First-principles data

Within DFT-PBEsol, La2PdAuSi4 (Amm2) is found to have a cell volume per atom of 19.7 Å³ per atom.
Within PET-OMat-S (machine-learned potential), GePbRu4 (P-6) is found to have a cell volume per atom of 16.3 Å³ per atom.